Calculated properties

Interstitial C in Cd5TeSe4 (P3m1) was studied in r2SCAN+rVV10 (remark: with the framework broken), where its binding energy of a single interstitial C atom equals -5.05 eV.
A carbon interstitial defect in CoFe5 (Cmmm, orthorhombic) was studied in r2SCAN, where its binding energy of a single interstitial C atom equals -0.84 eV, its volume change on inserting one C atom equals 7.2 Å³ and its net cell magnetic moment change ΔM for one added C atom equals -1.64 Bohr magnetons.
A carbon self-interstitial in Al4Hf2C5 (R-3m, rhombohedral) was studied in r2SCAN (remark: with the framework broken), where its binding energy of a single interstitial C atom equals -2.33 eV.
A carbon interstitial defect in PtNi7Si8 (P-1, triclinic) was studied in r2SCAN, where its binding energy of a single interstitial C atom equals -2.84 eV, its volume change on inserting one C atom equals 8.3 Å³ and its net cell magnetic moment change ΔM for one added C atom equals 0.00 Bohr magnetons.
A carbon interstitial defect in zirconium digermanide (ZrGe2) (Cmcm, orthorhombic) was studied in r2SCAN, where its binding energy of a single interstitial C atom equals -2.87 eV, its volume change on inserting one C atom equals 11.9 Å³ and its net cell magnetic moment change ΔM for one added C atom equals 0.00 Bohr magnetons.
A carbon interstitial defect in GaNiLa2 (P21/m, monoclinic) was studied in r2SCAN, where its binding energy of a single interstitial C atom equals -0.52 eV, its volume change on inserting one C atom equals 6.3 Å³ and its net cell magnetic moment change ΔM for one added C atom equals 0.00 Bohr magnetons.
Within r2SCAN, a carbon interstitial defect in Mn5GeSi2 (Amm2, orthorhombic) is found to have a binding energy of a single interstitial C atom of -0.22 eV, a volume change on inserting one C atom of -1.9 Å³ and a net cell magnetic moment change ΔM for one added C atom of -2.3 Bohr magnetons.
A carbon self-interstitial in ordered Hf0.5Zr2.5C2 (C2/m, monoclinic) was studied in r2SCAN, where its binding energy of a single interstitial C atom equals 2.56 eV, its volume change on inserting one C atom equals 1.4 Å³ and its net cell magnetic moment change ΔM for one added C atom equals 0.00 Bohr magnetons.
A carbon interstitial defect in ordered TiGe0.125Si0.875 (P-1, triclinic) was studied in r2SCAN, where its binding energy of a single interstitial C atom equals -1.56 eV, its volume change on inserting one C atom equals 4.9 Å³ and its net cell magnetic moment change ΔM for one added C atom equals 0.00 Bohr magnetons.
A carbon interstitial defect in InPd7 (I4/mmm, tetragonal) was studied in r2SCAN, where its binding energy of a single interstitial C atom equals -0.48 eV, its volume change on inserting one C atom equals 8.8 Å³ and its net cell magnetic moment change ΔM for one added C atom equals 0.00 Bohr magnetons.
Within r2SCAN, interstitial C in YGe64 (P-43m) (remark: with the framework broken) is found to have a binding energy of a single interstitial C atom of -2.02 eV.
Within r2SCAN, a carbon interstitial defect in NiCo7Si16 (Fm-3m, cubic) (remark: with one Co atom pushed out of its site, with the framework broken) is found to have a binding energy of a single interstitial C atom of -3.10 eV.
Within r2SCAN, a carbon interstitial defect in alpha-dicobalt silicide is found to have a binding energy of a single interstitial C atom of -1.79 eV, a volume change on inserting one C atom of 8.1 Å³ and a net cell magnetic moment change ΔM for one added C atom of -1.39 Bohr magnetons.
Within r2SCAN, a carbon interstitial defect in Zn2Zr3O (P4132, cubic) (remark: with one O atom pushed out of its site, with the framework broken) is found to have a binding energy of a single interstitial C atom of -0.50 eV.
Within r2SCAN, interstitial C in CrB-type YSi (Cmcm) is found to have a binding energy of a single interstitial C atom of -1.17 eV, a volume change on inserting one C atom of 6.7 Å³ and a net cell magnetic moment change ΔM for one added C atom of 0.00 Bohr magnetons.
Interstitial C in DyPtBi (F-43m) was studied in revTPSS (remark: 4f moments left out), where its binding energy of a single interstitial C atom equals -3.64 eV, its volume change on inserting one C atom equals 7.2 Å³ and its net cell magnetic moment change ΔM for one added C atom equals 0.00 Bohr magnetons.
A carbon interstitial defect in GaBeIr2 (Fm-3m, cubic) was studied in r2SCAN, where its binding energy of a single interstitial C atom equals -3.17 eV, its volume change on inserting one C atom equals 8.1 Å³ and its net cell magnetic moment change ΔM for one added C atom equals 0.00 Bohr magnetons.
A carbon interstitial defect in Ru2Lu2O7 (Fd-3m, cubic) was studied in r2SCAN (remark: may include the filling of a band), where its binding energy of a single interstitial C atom equals -2.76 eV.
A carbon interstitial defect in TiZrN (Pmmn, orthorhombic) was studied in r2SCAN, where its binding energy of a single interstitial C atom equals 1.91 eV, its volume change on inserting one C atom equals 1.5 Å³ and its net cell magnetic moment change ΔM for one added C atom equals 0.00 Bohr magnetons.
A carbon interstitial defect in W5Ta3 (Im-3m, cubic) was studied in r2SCAN, where its binding energy of a single interstitial C atom equals -0.46 eV, its volume change on inserting one C atom equals 8.6 Å³ and its net cell magnetic moment change ΔM for one added C atom equals 0.00 Bohr magnetons.
Within r2SCAN, interstitial C in Ge3Si13 (P1) is found to have a binding energy of a single interstitial C atom of -3.31 eV, a volume change on inserting one C atom of 8.0 Å³ and a net cell magnetic moment change ΔM for one added C atom of 0.00 Bohr magnetons.
Within r2SCAN, a carbon interstitial defect in ZnCd5O6 (C2/m, monoclinic) (remark: may include the filling of a band, with the framework broken) is found to have a binding energy of a single interstitial C atom of -3.37 eV.
Within r2SCAN+rVV10, a carbon interstitial defect in In2Te (P-3m1, trigonal) is found to have a binding energy of a single interstitial C atom of -3.05 eV, a volume change on inserting one C atom of 9.0 Å³ and a net cell magnetic moment change ΔM for one added C atom of 0.00 Bohr magnetons.
A carbon interstitial defect in IrSc6O12 (R-3, rhombohedral) was studied in r2SCAN (remark: with the framework broken), where its binding energy of a single interstitial C atom equals 0.17 eV.
A carbon interstitial defect in GaPt3Ca3 (Cmcm, orthorhombic) was studied in r2SCAN, where its binding energy of a single interstitial C atom equals -2.05 eV, its volume change on inserting one C atom equals 4.3 Å³ and its net cell magnetic moment change ΔM for one added C atom equals 0.00 Bohr magnetons.
Within r2SCAN, interstitial C in ErNi4In (F-43m) (remark: 4f moments left out) is found to have a binding energy of a single interstitial C atom of -1.13 eV, a volume change on inserting one C atom of 14.0 Å³ and a net cell magnetic moment change ΔM for one added C atom of 0.00 Bohr magnetons.
Interstitial C in Ir2Pd3 (R-3m) was studied in r2SCAN, where its binding energy of a single interstitial C atom equals -1.11 eV, its volume change on inserting one C atom equals 8.1 Å³ and its net cell magnetic moment change ΔM for one added C atom equals 0.00 Bohr magnetons.
A carbon interstitial defect in PdNi7Si8 (P-1, triclinic) was studied in PBEsol, where its binding energy of a single interstitial C atom equals -2.78 eV, its volume change on inserting one C atom equals 8.3 Å³ and its net cell magnetic moment change ΔM for one added C atom equals 0.00 Bohr magnetons.
Interstitial C in HgCdTe2 (R3m) was studied in r2SCAN, where its binding energy of a single interstitial C atom equals -5.03 eV, its volume change on inserting one C atom equals 10.0 Å³ and its net cell magnetic moment change ΔM for one added C atom equals 0.00 Bohr magnetons.
A carbon interstitial defect in beta-trisilicon tetranitride (P63/m, hexagonal) was studied in r2SCAN (remark: with the framework broken), where its binding energy of a single interstitial C atom equals -6.35 eV.
A carbon interstitial defect in ordered In0.5Ga0.5O (R-3m, rhombohedral) was studied in r2SCAN (remark: may include the filling of a band), where its binding energy of a single interstitial C atom equals -5.10 eV.
Within r2SCAN, a carbon interstitial defect in strontium zincate (SrZnO2) (Pnma, orthorhombic) is found to have a binding energy of a single interstitial C atom of -4.06 eV, a volume change on inserting one C atom of 11.9 Å³ and a net cell magnetic moment change ΔM for one added C atom of 2 Bohr magnetons.